First-principles data

formula & symmetry & method & result \\
\hline
BaCuVO$_{3}$(PO$_{4}$) & Pnma & r2SCAN+U & net magnetization 0.00 μ_B/atom \\
sodium lithium hafnium oxide (NaLiHfO$_{3}$) & C2/c & DFT-r2SCAN & optical dielectric constant calculated with r2SCAN 3.51 \\